[PBEsol ΔSCF on r2SCAN+rVV10 geometries] bare monoclinic-phase ZrO2 (-111) substrate, surface Zr atom (bonded to 5 O, and to F of the adsorbate; 1.0 Å below the adsorbate-free surface's top heavy atom) beside reacted NF3 (split into NO (with O from the slab, with no bond to the surface) and 3 × F (on Zr)), coverage 0.75 per nm² (remark: its lab check passed, but had no case like this; other products may be lower; less sure for a transition metal in a compound): core-level Zr 3d5/2 binding-energy shift (relative to the substrate's own line) = 0.36 eV
[r2SCAN+rVV10] amorphous SiO2 with 4.1 OH per nm², reaction Mo(cht)(CO)3 → Mo(cht)(CO)2* + CO (Mo(cht)(CO)3 = tricarbonyl(cycloheptatriene)molybdenum), 1.45 nm² cell (remark: one patch of a glass that a learned potential made; the slab has a lower form): Bader charge of the reacting O atom at the transition state = -1.48 e, Bader charge of the reacting Mo atom at the transition state = 1.37 e, Bader charge of the reacting C atom at the transition state = 1.15 e
[HSE06 (relaxed in HSE06)] Cl_O in a-InGaZnO4, at an O site originally bonded to Ga at 1.92 Å, Zn at 1.94 Å, Zn at 1.99 Å, Zn at 2.06 Å (remark: a learned potential made the glass; not checked against measurements; one site in one model): transition level below conduction band (+1/-1) = -1.15 eV
[RPBE-D3//r2SCAN+rVV10] MoCl5 adsorbed on amorphous Si2N2O with 1.7 NH2, 3.4 OH and 3.4 NH per nm², coverage 0.85 per nm², intact (remark: not checked against measurements; one small patch, and a learned potential made the glass; the surface is metastable, as it has a lower form; a bond of the surface opens): adsorption energy (negative if bound) = -1.19 eV
[LAK on r2SCAN geometries] SnO2 (P42/mnm) with Hf on 4.17% of the Sn sites (1.1×10²¹ cm⁻³), periodic array of neutral dopants, at the undoped r2SCAN lattice, no spin-orbit coupling (remark: not checked against measurements): band velocity relative to the undoped band's (corrected for the array's band folding, conduction band, at the level that one electron per dopant would reach) = 0.96, spectral weight kept by the unfolded band (conduction band, at the level that one electron per dopant would reach) = 97 %, share of the band on Hf (conduction band, at the level that one electron per dopant would reach) = 0.5 %, share of the band on the replaced atom before doping (conduction band, at the level that one electron per dopant would reach) = 2.3 %
[transition-state theory on r2SCAN+rVV10] one copper adatom on a 1×1 commensurate iridium overlayer two atomic layers thick on Ru(0001) (remark: not checked against measurements; the program warned about an electronic state; the added element's arrangement is assumed; only a scale, as the barrier is under 3 kT): rate per path of hopping in the easiest direction (400 °C) = 1.4e+11 s⁻¹
[DFT-r2SCAN] Si-Sn co-doped m-HfO2 (P21/c), 3.12 cat% Si and 3.12 cat% Sn, stress-free, one quasi-random Hf30SiSnO64 cell (remark: not checked against measurements): shortest edge of the pseudocubic cell = 5.106 Å, middle edge of the pseudocubic cell = 5.139 Å, longest edge of the pseudocubic cell = 5.329 Å
[RPBE//rev-vdW-DF2] conversion of adsorbed NH3 and adsorbed oxygen into adsorbed NH2 and adsorbed OH on Al/Ni-terminated NiAl(110) (remark: not checked against measurements): reaction energy (each species adsorbed separately) = 0.60 eV
[ωB97M-V//ωB97X-D3(BJ)] gas-phase EI fragmentation CF3CH=CHF + e⁻ → [CHFCHCF2]⁺ + F + 2e⁻, parent molecule: (E)-1,3,3,3-tetrafluoropropene: thermochemical threshold energy at 0 K = 12.48 eV
[r2SCAN with semicore states] amorphous Ga2O3, O atom (bonded to 3 Ga at 1.87 to 1.90 Å), defect-free, quenched sample 2 (remark: such values missed their lab check; a learned potential made the glass): quadrupole coupling C_Q of ¹⁷O = 5.62 MHz
[r2SCAN+rVV10//rev-vdW-DF2] CH3OH on Ir(211) (remark: the same calculation in rev-vdW-DF2 missed its lab check): adsorption energy (negative if bound) = -1.11 eV, formation energy (against CH4(g), H2O(g) and H2(g)) = 0.17 eV
[DD-r2SCAN] cubic boron nitride (BN) (#216), Fe-on-B substitution (Fe_B), in its lowest form at each charge (remark: not checked against measurements): relaxation volume (charge +1, Fermi level at the valence band top) = 7.5 Å³, relaxation volume (charge +1, Fermi level at the conduction band bottom) = 8.1 Å³, slope of the formation energy with tensile biaxial strain in the (001) plane (charge +1, Fermi level at the valence band top) = -301 meV/%, slope of the formation energy with tensile strain under uniaxial stress along [110] (charge +1, Fermi level at the valence band top) = -152 meV/%
[PBEsol on HSE06 geometries] cubic yttrium sesquioxide (#206), N-on-O substitution (N_O), charge +2, spin 1/2, about C1 symmetry, nucleus: Y with 5 O at 2.20 to 2.27 Å and 1 N at 2.30 Å, 2.3 Å from the atom with the most spin: net spin on the atom (in its Voronoi cell) = -0.004 electrons
[rev-vdW-DF2] the reaction BHOH* → BOH* + H* on W(110): B-H distance in the transition state (breaking bond) = 1.68 Å, magnitude of the transition state's imaginary frequency (rigid slab) = 445 cm-1, net Bader charge on the adsorbate in the transition state = -0.65 e, zero-point correction to the forward barrier = -0.10 eV
[r2SCAN-D4//ωB97X-D3(BJ)] gas-phase ion-pair formation e⁻ + i-C3F7CN → (CF3)2CCN⁺ + F⁻ + e⁻, parent molecule: heptafluoroisobutyronitrile (remark: not checked against measurements): thermochemical threshold energy at 0 K = 11.54 eV
[LDA on r2SCAN+rVV10 geometries] a free-standing (111) film of 5 cation layers cut from cubic (Fm-3m) HfO2, at -3% biaxial strain, bare, held to its symmetry (remark: not checked against measurements; keeps its phase only while its symmetry is held): surface energy (mean of both faces, relative to the equally strained crystal) = 1.01 J/m², energy relative to the bulk monoclinic (P21/c) phase without strain = 459.7 meV per cation, magnitude of the difference between its faces' vacuum levels = 0.00 eV
[DFT-PBEsol] w-AlN:B with B at 16.7% of cation sites, (0001) film at -3% biaxial strain, one quasi-random Al40B8N48 cell (remark: not checked against measurements): static permittivity perpendicular to c (at fixed strain) = 8.34, static permittivity along c (at fixed strain) = 12.08
[DFT-r2SCAN] AlN with 33.3% cation-site In doping in the layered-hexagonal (h-BN-type) phase, layers held planar, clamped to the wurtzite phase's (0001) plane at +3% biaxial strain, one quasi-random Al32In16N48 cell (remark: not checked against measurements): energy relative to the wurtzite film = 339.2 meV per formula unit
[PBEsol on HSE06 geometries] diamond cubic elemental silicon, interstitial Nb atom (Nb_i), charge 0, spin 1/2, about C3v symmetry, nucleus: Si with 4 Si at 2.31 to 2.40 Å and 1 Nb at 2.52 Å, 2.52 Å from the atom with the most spin (remark: sensitive to the k-mesh): net spin on the atom (in its Voronoi cell) = 0.024 electrons
[r2SCAN+rVV10//rev-vdW-DF2] formation of Ta(HI)NI* from Ta(NH)I2* on the N-terminated (10-11) facet of ε-phase TaN (remark: this method puts whole depositions too far uphill): reaction energy (each species adsorbed separately) = 2.14 eV
[ωB97M-V//r2SCAN+rVV10] O2 adsorbed on bare Ge(100), with buckled dimers (p(2×2)), coverage 0.78 per nm², intact (remark: the same calculation in r2SCAN+rVV10 missed its lab check; at best metastable, as a reacted form is lower in r2SCAN+rVV10): adsorption energy (negative if bound) = -1.81 eV
[RPBE on rescaled r2SCAN geometries] cubic ruthenium monoaluminide (RuAl) (#221), freestanding [110]-oriented nanowire, 0.8 nm in diameter,, 16 atoms per repeat, as Al8Ru8, 300 K, current along the wire (remark: not checked against measurements): ballistic conductance = 5.61 G₀, ballistic conductance per cross-sectional area = 0.842 ×10¹⁵ S/m², ratio to the bulk's ballistic conductance per area = 0.635, ratio to the bulk's conductivity (at the same constant relaxation time) = 0.471, share of the ballistic conductance in the majority spin channel = 47 %
[HSE06 on r2SCAN geometries] non-crystalline In–Ga–Zn oxide with [In]:[Ga]:[Zn] = 2:3:1, O atom (bonded to 2 Ga and 2 Zn; 2.54 Å from the defect) at an O vacancy holding two H (charge 0; as two H on metals; the missing O was bonded to 1 In and 2 Ga; nearest metals Ga at 1.8 Å, In at 2.1 Å, Ga at 2.5 Å, Zn at 3.3 Å and Ga at 3.4 Å) (remark: such values missed their lab check; a learned potential made the glass): quadrupole coupling C_Q of ¹⁷O = -2.00 MHz
[r2SCAN+rVV10 with spin–orbit coupling] Br-for-S substitution in a freestanding 1T-phase HfS2 monolayer (remark: a shallow level, mostly set by the cell's size; depends on the cell's size; such values missed their lab check): transition level above valence band (+1/0) = 1.33 eV, transition level below conduction band (+1/0) = 0.24 eV, transition level relative to the vacuum level (+1/0) = -5.31 eV
[HSE06 (partly with r2SCAN force constants) + T-matrix and Boltzmann transport] 3C-SiC (F-43m), Ta on Si's site, charge +1, no free-carrier scattering, 1e20 defects/cm³ (remark: the same calculation in r2SCAN missed its lab check on dopants that give free carriers; from a small supercell, whose images affect the defect strongly): lattice thermal conductivity at 300 K (with only the defect's mass change) = 182 W/(m K)
[DFT-r2SCAN] amorphous In-Zn oxide (In:Zn = 1:3), Zn atom (neighbours O at 1.91, 1.92 and 2.01 Å; nearest metal Zn at 3.01 Å; 2.0 Å from the defect) at an O vacancy (charge +1; the missing O was bonded to 1 In and 3 Zn; nearest metals Zn at 1.8 Å, Zn at 2.0 Å, Zn at 2.4 Å, In at 2.6 Å and Zn at 3.1 Å) (remark: a learned potential made the glass; it may ionize in a larger cell; this form is never the stable one in HSE06): net s spin on the atom (in its PAW sphere) = 0.029 electrons, net p spin on the atom (in its PAW sphere) = 0.034 electrons, net d spin on the atom (in its PAW sphere) = 0.008 electrons
[RPBE + defect scattering theory] IrAl (Pm-3m), Ti on Ir's site (remark: not checked against measurements; may not be converged with the cell's size; spin-orbit coupling would change it; the functionals differ widely): residual resistivity in the dilute limit = 13.7 μΩ cm per at.%
[rev-vdW-DF2] CH3C(C)CH3 adsorbed on Mo(110): shortest bond from adsorbate C to surface Mo = 2.09 Å, longest C-C bond length within the adsorbate = 1.51 Å
[HSE06 on r2SCAN+rVV10 geometries] Li-V co-doped h-BN-like AlN (4.17% Li, 4.17% V of cation sites), constrained to be planar, stress-free, one quasi-random Al44Li2V2N48 cell (remark: not checked against measurements): energy relative to the wurtzite phase = 162.4 meV per formula unit
[RPBE] Si dangling bond with back-bonds to two Si and one Ge near the interface between the HfO2/SiO2 bilayer and Si0.5Ge0.5(001) pseudomorphic to Si, 0.6 Å into the Si0.5Ge0.5 from interface 4, the lower (001) face of Si0.5Ge0.5 against SiO2, total charge 0, reaction: Si• + H2 → Si-H + H (remark: one path at one site in one model; the released atom ends up bonded, not free; the same calculation in HSE06 missed its lab check): forward barrier = 1.07 eV
[a collision-limit estimate on ωB97M-V//PBE0-D3(BJ)] gas-phase reaction [Sc(NMe2)3]2 → 2 Sc(NMe2)3 (remark: not checked against measurements): log10 of an upper bound on the high-pressure rate constant in s⁻¹ (200 °C) = -8.6, log10 of an upper bound on the high-pressure rate constant in s⁻¹ (300 °C) = -3.7, log10 of an upper bound on the high-pressure rate constant in s⁻¹ (400 °C) = -0.4
[B2GP-PLYP-D3(BJ)//ωB97X-D3(BJ)] gas-phase DEA channel BCl(AsH3) + e⁻ → B(AsH3)⁻ (as loosely bound fragments) + Cl (remark: not checked against measurements; the neutral has a lower form): thermochemical threshold energy at 0 K = 4.13 eV